Within PET-OMat-S (machine-learned potential), Ag2 Cu1 In9 (space group C2/m) (remark: doubtful: it relaxed to a cell whose proportions differ from the given one's by over 8%; without LO-TO splitting) is found to have a highest-frequency Γ mode without LO–TO splitting of 155 cm⁻¹.
Within rVV10, Fe2 N1 Ni1 Pt1 (space group P4/mmm) (remark: without LO-TO splitting) is found to have a highest-frequency Γ mode without LO–TO splitting of 565 cm⁻¹.
Al4 As5 B2 P1 (space group P3m1) was studied in SevenNet-l3i5 (machine-learned potential) (remark: without LO-TO splitting), where its highest-frequency Γ mode without LO–TO splitting equals 679 cm⁻¹.
Ag2 Cu4 In2 Ni1 (space group C2/m) was studied in PET-OMat-S (machine-learned potential) (remark: without LO-TO splitting), where its highest-frequency Γ mode without LO–TO splitting equals 207 cm⁻¹.
Within rVV10, P1 Sb1 Te1 (space group P4/nmm) (remark: without LO-TO splitting) is found to have a highest-frequency Γ mode without LO–TO splitting of 119 cm⁻¹.
bismuth nickelate (BiNiO3) (space group R3m) was studied in CHGNet 0.3.0 (machine-learned potential) (remark: without LO-TO splitting), where its highest-frequency Γ mode without LO–TO splitting equals 486 cm⁻¹.
Au1 Ni2 Te6 (space group P-31m) was studied in GGA-PBEsol (remark: without LO-TO splitting), where its highest-frequency Γ mode without LO–TO splitting equals 216 cm⁻¹.
An ultrathin sheet of cesium oxide (Cs2O) was studied in r2SCAN meta-GGA (remark: without LO-TO splitting), where its highest-frequency Γ mode without LO–TO splitting equals 324 cm⁻¹.
Within SevenNet-0+D3(BJ) (machine-learned potential), C8H2Br4O4 (space group C2/m) (remark: without LO-TO splitting) is found to have a highest-frequency Γ mode without LO–TO splitting of 2435 cm⁻¹.
Fe1 N1 Zr2 (space group P63/mmc) was studied in DFT-LDA (remark: without LO-TO splitting), where its highest-frequency Γ mode without LO–TO splitting equals 511 cm⁻¹.
Within PET-OMAD-S (machine-learned potential), C1 Sn13 (space group Imm2) (remark: without LO-TO splitting) is found to have a highest-frequency Γ mode without LO–TO splitting of 514 cm⁻¹.
Sn5Ge2Si3 (space group Imm2) was studied in MACE-MPA-0 (machine-learned potential) (remark: without LO-TO splitting), where its highest-frequency Γ mode without LO–TO splitting equals 353 cm⁻¹.
Within MACE-MPA-0 (machine-learned potential), Co2 Cu1 Pd2 Pt1 Si6 (space group Pm) (remark: without LO-TO splitting) is found to have a highest-frequency Γ mode without LO–TO splitting of 395 cm⁻¹.
Within PET-OMAD-S (machine-learned potential), ordered CaIn0.8Al0.2 (space group P4/mmm) (remark: without LO-TO splitting) is found to have a highest-frequency Γ mode without LO–TO splitting of 213 cm⁻¹.
Within PET-MAD-S 1.6 (machine-learned potential), Ga1 Ge1 Ti10 Zn8 (space group I4/mmm) (remark: without LO-TO splitting) is found to have a highest-frequency Γ mode without LO–TO splitting of 309 cm⁻¹.
Within PET-OMat-S (machine-learned potential), Bi1 Br6 In1 Rb2 (space group Fm-3m) (remark: without LO-TO splitting) is found to have a highest-frequency Γ mode without LO–TO splitting of 153 cm⁻¹.
Within r2SCAN meta-GGA, Hf2Mg2C (space group R-3m) (remark: without LO-TO splitting) is found to have a highest-frequency Γ mode without LO–TO splitting of 602 cm⁻¹.
Within PET-OMat-S (machine-learned potential), Co1 Mo1 Ta1 Ti1 (space group Imm2) (remark: without LO-TO splitting) is found to have a highest-frequency Γ mode without LO–TO splitting of 263 cm⁻¹.
ordered Mg0.5Zn0.5Se (space group P-6m2) was studied in PBEsol+D3(BJ) (remark: without LO-TO splitting), where its highest-frequency Γ mode without LO–TO splitting equals 335 cm⁻¹.
Within PET-OMat-S (machine-learned potential), Ge2 Hf1 Ru4 Si2 Zr2 (space group Immm) (remark: without LO-TO splitting) is found to have a highest-frequency Γ mode without LO–TO splitting of 417 cm⁻¹.
C2H8N4O3 (space group P21/c) (under an applied pressure of 2 GPa) was studied in r2SCAN+D3(BJ) (remark: without LO-TO splitting), where its highest-frequency Γ mode without LO–TO splitting equals 3528 cm⁻¹.
Within MACE-MPA-0 (machine-learned potential), TiSi (space group Cmmm) (remark: without LO-TO splitting) is found to have a highest-frequency Γ mode without LO–TO splitting of 376 cm⁻¹.
Within PET-OMat-S (machine-learned potential), Co6 Fe3 Ni2 Pd4 (space group P1) (remark: without LO-TO splitting) is found to have a highest-frequency Γ mode without LO–TO splitting of 250 cm⁻¹.
O8 V3 W1 (space group P2/m) was studied in PET-OMat-S (machine-learned potential) (remark: doubtful: it relaxed to a cell whose proportions differ from the given one's by over 8%; without LO-TO splitting), where its highest-frequency Γ mode without LO–TO splitting equals 833 cm⁻¹.
ordered Al0.5In0.5Cl3 (space group C2/c) was studied in MACE-MPA-0+D3(BJ) (machine-learned potential) (remark: without LO-TO splitting), where its highest-frequency Γ mode without LO–TO splitting equals 376 cm⁻¹.
RuAl5 (space group P-3m1) was studied in MACE-MPA-0 (machine-learned potential) (remark: without LO-TO splitting), where its highest-frequency Γ mode without LO–TO splitting equals 253 cm⁻¹.
Within PET-OMat-S (machine-learned potential), Al6 S1 Te2 (space group C2/m) (remark: without LO-TO splitting) is found to have a highest-frequency Γ mode without LO–TO splitting of 339 cm⁻¹.
Within PET-OMat-S (machine-learned potential), Zr3Pd2Ni2Bi2P2 (space group Pm) (remark: without LO-TO splitting) is found to have a highest-frequency Γ mode without LO–TO splitting of 353 cm⁻¹.
TaMo2 (space group Fd-3m) was studied in GGA-PBEsol (remark: without LO-TO splitting), where its highest-frequency Γ mode without LO–TO splitting equals 373 cm⁻¹.
Within GGA-PBEsol, Ta4V5 (space group P-3m1) (remark: without LO-TO splitting) is found to have a highest-frequency Γ mode without LO–TO splitting of 233 cm⁻¹.
Cu7 W1 (space group Fm-3m) was studied in GGA-PBEsol (remark: without LO-TO splitting), where its highest-frequency Γ mode without LO–TO splitting equals 257 cm⁻¹.
Ga1 Mg1 Pd1 (space group I4mm) was studied in r2SCAN meta-GGA (remark: without LO-TO splitting), where its highest-frequency Γ mode without LO–TO splitting equals 295 cm⁻¹.